DFT results

trigonal TiCrSb₂ (space group #164), (101̄0) slab, thickness t = 14.0 Å
functional: DFT-r2SCAN
remark: doubtful
net magnetization: 0.64 μ_B/atom